crystal, space group, functional, result, lab value
Hg1 Mg2 S1 Se2, No. 36, PET-OMAD-S (machine-learned potential), "G_Hill 12.76 GPa; Hill Young's modulus E_H 35.26 GPa; Voigt-Reuss-Hill Poisson ratio ν_VRH 0.381; polycrystalline longitudinal sound velocity 3.752 km s⁻¹; speed of sound (shear waves, polycrystal) 1.644 km s⁻¹; Debye temperature from elastic constants 187.2 K", -
In2GaN3, P3m1, GGA-PBEsol, G_Hill 61.27 GPa; Hill Young's modulus E_H 161.3 GPa; elastic constant C11 240.2 GPa; elastic constant C12 99.41 GPa; elastic constant C13 86.21 GPa; elastic constant C33 291.9 GPa, -
Heusler VFe2Al, -, GGA-PBEsol, "G_Hill 147.8 GPa; Hill Young's modulus E_H 367.4 GPa; Voigt-Reuss-Hill Poisson ratio ν_VRH 0.243; polycrystalline longitudinal sound velocity 7.876 km s⁻¹; speed of sound (shear waves, polycrystal) 4.587 km s⁻¹; Debye temperature from elastic constants 677.0 K", -
tetragonal LaOCl, P4/nmm, r²SCAN, G_Hill 37.39 GPa; Hill Young's modulus E_H 96.41 GPa; elastic constant C11 141.3 GPa; elastic constant C12 51.93 GPa; elastic constant C13 55.04 GPa, -
CdSiN2, R3m, LDA, G_Hill 61.07 GPa; Hill Young's modulus E_H 162.5 GPa; elastic constant C11 227.2 GPa; elastic constant C12 104.0 GPa; elastic constant C13 105.9 GPa; elastic constant C33 394.1 GPa, -
C2 Ti1 V1, No. 123, PET-OMAD-S (machine-learned potential), G_Hill 171.1 GPa; Hill Young's modulus E_H 419.1 GPa; elastic constant C11 478.8 GPa; elastic constant C12 176.4 GPa; elastic constant C13 102.3 GPa; elastic constant C33 561.9 GPa, -
rutile germania, -, PET-OMAD-S (machine-learned potential), G_Hill 128.8 GPa; Hill Young's modulus E_H 325.2 GPa; elastic constant C11 282.7 GPa; elastic constant C12 179.7 GPa; elastic constant C13 164.6 GPa; elastic constant C33 528.9 GPa, "shear modulus 150 GPa (tetragonal), Young's modulus 378 GPa (tetragonal, isotropic average), C11 337.2 GPa (rutile structure, 298 K), C12 188.2 GPa (rutile structure, 298 K), C13 187.4 GPa (rutile structure, 298 K), C33 599.4 GPa (rutile structure, 298 K)"
TlCl (thallium(I) chloride), No. 225, AM05, G_Hill 9.16 GPa; Hill Young's modulus E_H 24.50 GPa; elastic constant C11 53.18 GPa; elastic constant C12 10.97 GPa; elastic constant C44 4.83 GPa, "TlCl (Pm-3m): shear modulus 9.2 GPa, Young's modulus 24 GPa"
C1 N1 Nb1 Zr1, No. 25, PET-OMat-S (machine-learned potential), "G_Hill 99.75 GPa; Hill Young's modulus E_H 260.5 GPa; Voigt-Reuss-Hill Poisson ratio ν_VRH 0.306; polycrystalline longitudinal sound velocity 7.062 km s⁻¹; speed of sound (shear waves, polycrystal) 3.735 km s⁻¹; Debye temperature from elastic constants 540.0 K", -
Ba8 H2 O1 Sb4, No. 139, r²SCAN, G_Hill 21.77 GPa; Hill Young's modulus E_H 54.08 GPa; elastic constant C11 67.45 GPa; elastic constant C12 19.94 GPa; elastic constant C13 17.19 GPa, -
1T-PtS2, P-3m1, rev-vdW-DF2, G_Hill 39.56 GPa; Hill Young's modulus E_H 94.73 GPa; elastic constant C11 209.8 GPa; elastic constant C12 62.64 GPa; elastic constant C13 29.34 GPa, -
wurtzite cadmium telluride, No. 186, GGA-PBE, G_Hill 12.62 GPa; Hill Young's modulus E_H 34.10 GPa; elastic constant C11 55.81 GPa; elastic constant C12 32.15 GPa; elastic constant C13 26.59 GPa, "CdTe (F-43m): shear modulus 14.2 GPa, Young's modulus 36.5 GPa"
Cd1 Mg1 O8 Sc4, No. 216, MACE-MPA-0 (machine-learned potential), G_Hill 59.79 GPa; Hill Young's modulus E_H 156.2 GPa; elastic constant C11 188.1 GPa; elastic constant C12 107.7 GPa; elastic constant C44 78.03 GPa; Voigt-Reuss-Hill Poisson ratio ν_VRH 0.306, -
Ir1 Ni1 Si2, No. 31, MACE-MPA-0 (machine-learned potential), "G_Hill 86.69 GPa; Hill Young's modulus E_H 225.9 GPa; Voigt-Reuss-Hill Poisson ratio ν_VRH 0.303; polycrystalline longitudinal sound velocity 5.688 km s⁻¹; speed of sound (shear waves, polycrystal) 3.024 km s⁻¹; Debye temperature from elastic constants 423.0 K", -
Fe2 Ni5, No. 166, EAM (force field), G_Hill 76.60 GPa; Hill Young's modulus E_H 202.0 GPa; elastic constant C11 286.0 GPa; elastic constant C12 121.0 GPa; elastic constant C13 109.7 GPa; elastic constant C33 442.9 GPa, -
Fe2 Mn1 Pd1, No. 187, MACE-MPA-0 (machine-learned potential), G_Hill 47.97 GPa; Hill Young's modulus E_H 128.1 GPa; elastic constant C11 201.8 GPa; elastic constant C12 119.6 GPa; elastic constant C13 62.00 GPa; elastic constant C33 274.3 GPa, -
C2 Si1 W1, No. 186, PET-OMat-S (machine-learned potential), G_Hill 82.66 GPa; Hill Young's modulus E_H 220.2 GPa; elastic constant C11 325.9 GPa; elastic constant C12 189.1 GPa; elastic constant C13 119.0 GPa; elastic constant C33 464.7 GPa, -
Li2TaAsO6, R-3, MACE-MPA-0+D3(BJ) (machine-learned potential), G_Hill 110.3 GPa; Hill Young's modulus E_H 271.9 GPa; elastic constant C11 306.0 GPa; elastic constant C12 64.45 GPa; elastic constant C13 124.2 GPa; elastic constant C33 289.6 GPa, -
Ga1 Ge1 H1 Sr1, No. 156, GGA-PBEsol, G_Hill 41.51 GPa; Hill Young's modulus E_H 98.33 GPa; elastic constant C11 141.2 GPa; elastic constant C12 35.11 GPa; elastic constant C13 22.62 GPa, -
Se7 Te1 W4, No. 8, PET-OMat-S+D3(BJ) (machine-learned potential), G_Hill 35.12 GPa; Hill Young's modulus E_H 86.59 GPa; Voigt-Reuss-Hill Poisson ratio ν_VRH 0.233, -
TaCo2, Fd-3m, PET-OMat-S (machine-learned potential), G_Hill 115.0 GPa; Hill Young's modulus E_H 292.6 GPa; elastic constant C11 341.6 GPa; elastic constant C12 149.2 GPa; elastic constant C44 129.7 GPa; Voigt-Reuss-Hill Poisson ratio ν_VRH 0.271, -
Co2 Ge2 Mn1 Ru1, No. 164, PET-OMat-S (machine-learned potential), G_Hill 73.81 GPa; Hill Young's modulus E_H 195.1 GPa; elastic constant C11 309.7 GPa; elastic constant C12 138.2 GPa; elastic constant C13 125.9 GPa; elastic constant C33 254.5 GPa, -
Ag1 Nb1 O2 S1, No. 46, SevenNet-l3i5 (machine-learned potential), "G_Hill 16.74 GPa; Hill Young's modulus E_H 45.82 GPa; Voigt-Reuss-Hill Poisson ratio ν_VRH 0.368; polycrystalline longitudinal sound velocity 3.916 km s⁻¹; speed of sound (shear waves, polycrystal) 1.787 km s⁻¹; Debye temperature from elastic constants 234.3 K", -
Hf1 Nb1 Si4 Ti2, No. 47, PET-OMAD-S (machine-learned potential), G_Hill 36.28 GPa; Hill Young's modulus E_H 100.1 GPa, -